Calculated properties

- Mn diffusion along the coincidence interface of Cu(111) with N-terminated wurtzite AlN(000-1), matched at 13:9 surface cells, rotated by 13.9°, AlN strained by -2.2% and -2.2%: PBEsol (remark: the same calculation in r2SCAN missed its lab check; an idealized interface; may depend on the cell's width; the cell's two interfaces act on each other across the thin layer) relative energy of the Mn interstitial or interstitialcy, referenced to the most stable Mn state there 0.15 eV